Calculated properties

Task: estimate the r²SCAN result for GaO₄Ru [#14].
Answer: root-mean-square displacement of Ga along one axis at 0 K 0.037 Å, root-mean-square displacement of Ru along one axis at 0 K 0.029 Å and root-mean-square displacement of O along one axis at 0 K 0.052 Å

Task: estimate the r²SCAN result for Al₂Ga₂Nd [#139].
Answer: root-mean-square displacement of Nd along one axis at 0 K 0.037 Å, root-mean-square displacement of Ga along one axis at 0 K 0.044 Å and root-mean-square displacement of Al along one axis at 0 K 0.056 Å

Q: What does r2SCAN+U give for AlCrCu₂O₄ [#164]?
A: The root-mean-square displacement of Cu along one axis at 0 K is 0.046 Å, the root-mean-square displacement of Al along one axis at 0 K is 0.043 Å, the root-mean-square displacement of Cr along one axis at 0 K is 0.035 Å and the root-mean-square displacement of O along one axis at 0 K is 0.049 Å.

Q: What does r²SCAN give for L21 Au₂ErIn?
A: The root-mean-square displacement of Er along one axis at 0 K is 0.036 Å, the root-mean-square displacement of Au along one axis at 0 K is 0.041 Å and the root-mean-square displacement of In along one axis at 0 K is 0.041 Å.

Task: estimate the r²SCAN result for DyOF [R-3m].
Answer: root-mean-square displacement of Dy along one axis at 0 K 0.029 Å, root-mean-square displacement of O along one axis at 0 K 0.052 Å and root-mean-square displacement of F along one axis at 0 K 0.058 Å

Q: What does r2SCAN+rVV10 give for CeRbSe₂ [#166]?
A: The root-mean-square displacement of Rb along one axis at 0 K is 0.052 Å, the root-mean-square displacement of Ce along one axis at 0 K is 0.037 Å and the root-mean-square displacement of Se along one axis at 0 K is 0.045 Å.

Q: What does r²SCAN give for Ca2LaTaO6 [Pc]?
A: The root-mean-square displacement of Ca along one axis at 0 K is 0.048 Å, the root-mean-square displacement of La along one axis at 0 K is 0.035 Å, the root-mean-square displacement of Ta along one axis at 0 K is 0.028 Å and the root-mean-square displacement of O along one axis at 0 K is 0.060 Å.

Task: estimate the r2SCAN+U result for braunite Mn₇O₁₂Si.
Answer: root-mean-square displacement of Mn along one axis at 0 K 0.039 Å, root-mean-square displacement of Si along one axis at 0 K 0.039 Å and root-mean-square displacement of O along one axis at 0 K 0.055 Å